DFT results

r2SCAN gives a (11-20)-oriented surface of Mo3MnAl2C2 in P3m1 (5.9 Å thick) a magnetic moment per atom of 0.46 Bohr magnetons per atom.

PBEsol gives a (110)-oriented surface of Sc4FeZn3 in P4/mmm (9.1 Å thick) a magnetic moment per atom of 0.08 Bohr magnetons per atom.